- m-O2Zr, scandium–lanthanum defect pair (ScZr–LaZr), charge -1, spin 1/2, about C1 symmetry, nucleus: Zr with 7 O at 2.02 to 2.37 Å, 2.09 Å from the atom with the most spin: PBEsol on HSE06 geometries (remark: this charge is never the stable one; the isotropic part is numerically unsure by about 3 MHz; the isotropic part lacks core polarization) ⁹¹Zr Fermi contact term A_iso 9.46 MHz